DFT results

Formula, Symmetry, Theory, Result
Zn2SrRb2Se4, No. 12, r2SCAN+rVV10, valence-band separation E_v1 − E_v2 0.11 eV
WFeCl5, No. 15, r2SCAN+U+rVV10, "∂E_g/∂p -43.8 meV/GPa; calculated dE_g/d ln V 0.86 eV; calculated dE_g^dir/d ln V 0.85 eV; normalized volume derivative of the magnetic moment, (V/M)(dM/dV) 0.08; incompressibility K 19.6 GPa"
Ti4GaAs, P4/mcc, r²SCAN, magnitude of e²qQ/h at the Ga site 23.3 MHz; max. NQR freq. (Ga) 11.6 MHz; arsenic electric field gradient (V_zz) 19.0 ×10²¹ V/m²; η_Q(As) 0.00; magnitude of e²qQ/h at the As site 143 MHz; max. NQR freq. (As) 71.4 MHz
Zr3Ni2CuAl3, P-62m, r²SCAN, CIE L* 81; redness (a*) -1; b* value 2; CIELAB chroma 2